{"formula": "Ga4NP2Sb", "sg": "Pmm2, orthorhombic", "case": "Te on the Sb site, 1 in 4", "xc": "DFT-PBEsol", "substitutional energy [eV]": -0.29}